Calculated properties

| Compound | Symmetry | System | Functional | Result |
|---|---|---|---|---|
| tetragonal Ag2GeMnSe4 | I-42m, #121 | - | PBEsol | formation enthalpy -0.17 eV atom⁻¹ |
| Y3Pd2Cd | P4/mmm | - | r²SCAN | cell volume per atom 22.9 Å³ per atom |
| trigonal Mo2S2SeTe | P3m1, #156 | -3% biaxial strain in the (0001) plane | r2SCAN+rVV10 | cell volume per atom 19.4 Å³ per atom |
| YSc2Si4 | Immm | - | PBEsol | a 3.764 angstrom; b-axis length 3.962 angstrom; cell length c 16.83 angstrom; calculated density 3.852 g cm⁻³; average nearest-neighbor distance 2.540 angstrom |